Calculated properties

| Formula | Symmetry | System | Functional | Remark | Result |
|---|---|---|---|---|---|
| single S atom adsorbed on Al(111) | - | - | transition-state theory on RPBE with r2SCAN+rVV10's prefactor | the same calculation in r2SCAN+rVV10 missed its lab check on barriers | per-path rate constant for hopping in the lowest-barrier direction at 25 °C 85000 s⁻¹; per-path rate constant for hopping in the lowest-barrier direction at 100 °C 3.1e+06 s⁻¹; per-path rate constant for hopping in the lowest-barrier direction at 250 °C 1.9e+08 s⁻¹; per-path rate constant for hopping in the lowest-barrier direction at 400 °C 1.8e+09 s⁻¹ |
| indium gallium oxide (amorphous, 1 In per 2 Ga) | - | O atom (bonded to 1 In and 3 Ga at 1.90 to 2.59 Å), pristine structure from quench run 3 | LAK on r2SCAN geometries | such values missed their lab check; a learned potential made the glass | ¹⁷O C_Q 3.65 MHz |
| a-InGaZnO (In:Ga:Zn = 1:1:2) | - | O atom (neighbours Ga at 1.81 Å (which has 4 O), Ga at 2.01 Å (4 O), In at 2.11 Å (4 O); 2.4 Å from the defect) at interstitial H (charge -1; as H on metal; nearest metals Ga at 1.6 Å, In at 2.2 Å, Zn at 2.6 Å, Zn at 2.7 Å and Ga at 3.6 Å) | r²SCAN | such values missed their lab check; a learned potential made the glass; usually not the lowest form at this charge; includes a lasting rearrangement of the glass | ¹⁷O C_Q 4.75 MHz; electric field gradient asymmetry parameter 0.51 |
| the gas-phase ligand exchange Zr(CH3)F3 + Al(CH3)3 → Zr(CH3)2F2 + Al(CH3)2F | - | - | ωB97X-D3(BJ) | - | r_Zr–C (new bond in product 1) 2.21 Å; Zr–C Mayer bond order in the first product (new bond) 1.01; first product's Hirshfeld charge on zirconium 0.88 e; interatomic distance R(Al-F) of the newly created bond in the second product 1.67 Å; Al-F Mayer BO (bond formed, product 2) 1.06; Hirshfeld charge at the Al center of the second product 0.65 e |
| silicon(IV) oxide | - | primary knock-on silicon atom, α-quartz phase, primary knock-on atom with 4 bonds to O, 180 atoms, T = 0 K, initial velocity along [-0.41 0.18 0.24 -1] at 51° to one of its bond vectors, aimed 1.2 Å off the O atom 1.1 Å ahead | r2SCAN molecular dynamics | - | maximum PKA displacement at a recoil energy of 11.9 eV 1.68 Å; maximum PKA displacement at a recoil energy of 14.3 eV 1.76 Å; maximum PKA displacement at a recoil energy of 17.2 eV 1.92 Å; maximum PKA displacement at a recoil energy of 20.6 eV 2.12 Å; maximum PKA displacement at a recoil energy of 24.8 eV 2.39 Å; maximum PKA displacement at a recoil energy of 29.7 eV 3.22 Å |
| wurtzite aluminium nitride | P6<sub>3</sub>mc | Cl replacing N, total magnetic moment 0 μB for q = 0 and 1 μB for q = -1 | HSE | such energies were too low in their lab check | vertical absorption energy for exciting an electron from the defect at charge -1 to the conduction band 1.01 eV; vertical PL energy, valence band hole captured by the defect at q = -1 4.58 eV |
| free-standing (111) slab of polar orthorhombic (Pca21) HfO<sub>2</sub> with 6 cation layers | - | polar axis along c, 1×2 supercell (90 Å²) with 2 OH⁻ adsorbed on the positive surface and 2 H⁺ on the negative surface, 2 Y substituting for Hf and 1 oxygen vacancy, dopants in the outermost cation layer of the positive polar surface | PBEsol on r2SCAN+rVV10 geometries | not checked against measurements; sensitive to the arrangement of H | change in E<sub>vac</sub>(positive polar face) − E<sub>vac</sub>(negative polar face) due to doping -0.02 eV |
| Ti-doped monoclinic ZrO<sub>2</sub> (P21/c) with 12.5% of cation sites substituted | - | on a (001) polar-phase template at 0% epitaxial strain, in its own energetically favored orientation, one Zr<sub>28</sub>Ti<sub>4</sub>O<sub>64</sub> quasirandom configuration | HSE06 on r2SCAN+rVV10 geometries | not checked against measurements | highest occupied energy level vs. that of the ferroelectric Pca2_1 film, aligned on the anions -0.07 eV; E<sub>CBM</sub> − E<sub>CBM</sub>(polar Pca21 film), aligned at the anions 0.02 eV |
| fluorinated m-HfO<sub>2</sub>(-111) at a coverage of 18.3 F atoms nm⁻² | - | surface Hf atom (bonded to 4 F and 4 O; 2.3 Å below the adsorbate-free surface's top heavy atom) beside intact adsorbed BF3, areal coverage of 0.76 per square nanometer | r2SCAN ΔSCF on r2SCAN+rVV10 geometries | its lab check passed, but had no case like this; the surface is metastable, as it has a lower form; a bond of the surface opens; less sure for a transition metal in a compound | Hf 4f7/2 chemical shift referenced to the substrate's own Hf 4f7/2 line 1.33 eV; initial-state contribution to the Hf 4f7/2 core-level shift relative to the substrate peak 1.08 eV; ΔBE_final(Hf 4f7/2) vs. substrate peak 0.25 eV |
| a-InGaZnO (In:Ga:Zn = 1:4:1) | - | Ga atom (bonded to 4 O; 3.98 Å from the defect) at interstitial H (charge +1; as a hydroxyl; nearest metals Zn at 2.5 Å, Ga at 2.5 Å, Ga at 2.6 Å, Zn at 2.6 Å and Ga at 2.7 Å) | HSE06 on r2SCAN geometries | such values missed their lab check; a learned potential made the glass | ⁷¹Ga quadrupolar coupling constant C_Q 12.8 MHz |
| a-InGaZnO (In:Ga:Zn = 3:2:1) | - | O atom (of a hydroxyl; neighbours In at 2.26 Å (which has 6 O), In at 2.28 Å (7 O), In at 2.39 Å (6 O), In at 2.54 Å (6 O); H at 0.981 Å; 0.98 Å from the defect) at interstitial H (charge +1; as a hydroxyl; nearest metals In at 2.6 Å, In at 2.7 Å, In at 2.7 Å, Ga at 2.8 Å and In at 3.0 Å), broadening of 1 eV, energy axis shifted so the ZnO peak matches experiment | r2SCAN with half a core hole | not checked against measurements; a learned potential made the glass | absolute height of the 1st of 3 peaks in the oxygen K-edge absorption spectrum 0.87 Mb; absolute height of the 2nd of 3 peaks in the oxygen K-edge absorption spectrum 0.90 Mb; O K-edge XANES peak cross-section (peak 3 of 3) 1.38 Mb |
| model 2 of an amorphous SiO<sub>2</sub> film on amorphous InGaZnO<sub>4</sub> | - | O atom (bonded to 1 Si at 1.62 Å and 2 In at 2.04 to 2.36 Å; 3.1 Å from the defect's centre; 0.5 Å into the amorphous InGaZnO4 from the interface) at an O vacancy with added 2 H (charge +2; 1.1 Å into the amorphous SiO2 from the interface) in a stack | PBEsol ΔSCF on HSE06 geometries | atoms' shifts narrowly missed their lab check; one small model of the interface | core-level shift (CLS) of O 1s from its mean binding energy inside the pristine (defect-free) amorphous InGaZnO<sub>4</sub> 1.66 eV; initial-state O 1s CLS vs. the mean line of the defect-free a-InGaZnO<sub>4</sub> interior 0.95 eV; final-state term in ΔE<sub>B</sub>(O 1s), taking the interior mean of the defect-free amorphous InGaZnO<sub>4</sub> as zero 0.71 eV |
| added W atom in a-Zr<sub>2</sub>Al<sub>2</sub>O<sub>7</sub> | - | q = +5 e, averaged over the simulation cells | r²SCAN | not checked against measurements; a learned potential made the glass; a saddle is unconfirmed; a lower path may be missing | effective migration barrier over 10 Å, measured from the lowest site 8.01 eV |
| the aqueous cleavage of the Hf-O bond of Hf(OH)3-OHf(OH)3 (a cluster model of HfO2) by oxalic acid | - | 3 further explicit waters, etchant at 1 mol/L, a path on which the metal first binds the new group | ωB97M-V/SMD//B3LYP-D4 | this method missed its lab check; in ωB97M-V/SMD it lies below a neighboring minimum, so is no barrier from that side; includes the metal's uptake of water; the metal may hold too few waters; forms with a further bridge, which can be much lower, were left out | Gibbs energy of activation Δ‡G for TS1 measured from the isolated reactants (formation of the Hf-O bond, 25 °C) -109.9 kJ mol⁻¹ |
| elementary step Si<sub>3</sub>H<sub>8</sub>* → SiH<sub>3</sub>SiHSiH<sub>3</sub>* + H* on CoSi<sub>2</sub>(111) (Si termination) with acac pre-adsorbed at 3.4 per nm² | - | 1.49 nm² cell, acac: acetylacetonate | RPBE//rev-vdW-DF2 | the layer has a lower arrangement that the search missed; the barrier may be too high, as the path starts above the reactants' lowest state; the surface itself rearranges; the layer rearranges into a higher form than its reference, and a lower one may exist; the barrier may be too low, as DFT didn't follow the whole path | transition-state level on the energy profile, with the gas-phase reactant as zero 2.52 eV |
| the intermediate in the aqueous cleavage of the Ge-O bond of Ge(OGeH3)2(OH)-OGeH3 (a cluster model of GeO2) by HF with H3O⁺ | - | 3 further explicit waters, etchant at 1 mol/L, its parts already together, associative path; at this point: adduct | B3LYP-D4/C-PCM | - | Ge(central)–O(leaving) bond length 1.963 Å; new-bond length d(Ge–F) 1.880 Å; angle of the new bond relative to the bond to the leaving group 178 deg |
| Ru(0001) with no preadsorbed species | - | band of the Ru-Ti stretch of Ti bonded to three Cl and Ru (mixed with the Ti-Cl stretch of Cl bonded to two Ru and Ti; one mode per cell) at the reacting site after the step TiCl4 → TiCl3* + Cl*, slab model with a cell area of 1.0 nm² | rev-vdW-DF2 | such values missed their lab check in r2SCAN+rVV10; the product may have lower forms | harmonic frequency 311 cm^-1 |
| 4H-carborundum | - | defect pair of Sc replacing Si and O replacing C, hk configuration, C(h) and Si(k) sites, total magnetic moment 0 μ_B for q = +1 and 1 μ_B for q = 0 | DD-r2SCAN | - | donor level (+1/0) above E<sub>v</sub> 2.57 eV; donor ionization energy (+1/0) 0.93 eV |
| indium gallium oxide (amorphous, 2 In per 1 Ga) | - | O atom (neighbours In at 2.11 Å (which has 6 O), In at 2.13 Å (5 O), In at 2.23 Å (5 O), In at 2.25 Å (6 O)), pristine structure from quench run 5 | r²SCAN | not checked against measurements; a learned potential made the glass | initial-state O 1s core-level binding energy shift relative to the O average in the defect-free film 0.12 eV |
| Pd_Al in CuAl<sub>2</sub>(001) (θ phase, Al termination, depth 2.3 Å) | - | - | rev-vdW-DF2 | this method missed its lab check on pure metals | reaction energy ΔE for host + Pd(s) → Pd-substituted host + Al(s) -0.82 eV; energy change on moving the impurity to this site from an equivalent site 4.7 Å below the surface -0.02 eV |
| proton-transfer transition state of the gas-phase ligand exchange Co(CH<sub>2</sub>CHCH<sub>2</sub>)(CO)<sub>3</sub> + HN(CH<sub>3</sub>)<sub>2</sub> → Co(N(CH<sub>3</sub>)<sub>2</sub>)(CO)<sub>3</sub> + CH<sub>3</sub>CHCH<sub>2</sub> | - | along the triplet reaction path | ωB97X-D3(BJ) | - | imaginary frequency magnitude 1538 cm^-1; Hirshfeld group charge Q of the atoms originating from the first reactant 0.02 e; sum of atomic spin populations over the first reactant 1.90 |
| homogeneous gas-phase protolytic reaction between PtF<sub>6</sub> and CH<sub>3</sub>SH producing Pt(CH<sub>3</sub>S)F<sub>5</sub> and HF | - | - | ωB97X-D3(BJ) | a species has a lower, rearranged form; a species is a high-lying triplet, not what would really form | r_Pt–S (new bond in product 1) 2.30 Å; Pt–S Mayer bond order in the first product (new bond) 0.76; first product's Hirshfeld charge on platinum 0.83 e |
| anatase TiO2 | I41/amd | Co on Ti's site, charge -1, spin 2, about Cs symmetry, nucleus: Ti with 6 O at 1.87 to 2.00 Å, 3.78 Å from the atom with the most spin | PBEsol on HSE06 geometries | - | Voronoi spin population of the atom 0.026 electrons |
| O interstitial near the a-Al<sub>2</sub>O<sub>3</sub>/β-Ga<sub>2</sub>O<sub>3</sub>(-201) interface | - | 4.2 Å into the β-Ga2O3 from interface 1, bonded to 2 O at charge +2, bonded to 3 Ga at charge -2 | r²SCAN | one site in one model; a metastable level in HSE06; the same calculation in HSE06 missed its lab check | (0/-1) charge-state transition level above the valence-band edge of β-Ga<sub>2</sub>O<sub>3</sub> 2.33 eV |